Compound	System	Theory	Remark	Result
TaN(100) (cubic, clean, distorted)	surface Ta atom (bonded to 5 N, and to As of the adsorbate; 0.6 Å below the adsorbate-free surface's top heavy atom; one of 2 alike) beside reacted AsH3 (split into AsH2 (on Ta) and H (on Ta)), at a coverage of 0.65/nm²	r²SCAN ΔSCF on r²SCAN+rVV10 geometries	its lab check passed, but had no case like this; the thin slab distorts; the surface is metastable, as it has a lower form; the slab is probably too thin, so it may be 0.4 eV off; its calibration, in a metal, may not carry over; other products may be lower	Ta 4f7/2 core-level binding energy relative to E_F (calibrated against one experimental peak) 23.72 eV
α-quartz SiO2(0001) surface at a geminal hydroxyl coverage of 9.7 nm⁻²	Ta atom (bonded to 5 Cl, and to O of the surface) of intact adsorbed TaCl5, at a coverage of 0.70/nm²	HSE06 ΔSCF on r²SCAN+rVV10 geometries	its lab check passed, but had no case like this; its calibration, in a metal, may not carry over; less sure for a transition metal in a compound	Ta 4f7/2 binding energy (referenced to the vacuum level of the adsorbate-free surface, calibrated to one measured line) 33.09 eV
bare Ta(110)	surface Ta atom (bonded to 10 Ta, and to O of the adsorbate; 0.1 Å above the adsorbate-free surface's top heavy atom; one of 2 alike) beside intact adsorbed MeOH, coverage 0.81 per nm²	PBEsol ΔSCF on r²SCAN+rVV10 geometries	at best metastable, as a reacted form is lower	Ta 4f7/2 core-level binding energy relative to E_F (calibrated against one experimental peak) 22.07 eV; Ta 4f7/2 core-level shift with respect to the substrate line 0.50 eV
hydroxylated α-Al2O3(0001), with 15.3 bridging OH per nm²	Ta atom (in Cl4Ta; bonded to 4 Cl, and to 3 O of the surface) of the adsorbed product of the step O-H* + TaCl5 → O-TaCl4* + HCl, coverage 0.73 per nm²	PBEsol ΔSCF on r²SCAN+rVV10 geometries	its lab check passed, but had no case like this; its calibration, in a metal, may not carry over; the product may have lower forms; less sure for a transition metal in a compound	Ta 4f7/2 binding energy (referenced to the vacuum level of the adsorbate-free surface, calibrated to one measured line) 30.28 eV
bare Ru(0001)	Ta atom (in C8H24N4Ta; bonded to 4 N, and to 3 Ru of the surface) of the adsorbed product of the step Ta(NMe2)5 → Ta(NMe2)4* + NMe2*, coverage 0.99 per nm²	r²SCAN ΔSCF on r²SCAN+rVV10 geometries	its lab check passed, but had no case like this; its calibration, in a metal, may not carry over; the product may have lower forms; less sure for a transition metal in a compound	Ta 4f7/2 core-level binding energy relative to E_F (calibrated against one experimental peak) 23.98 eV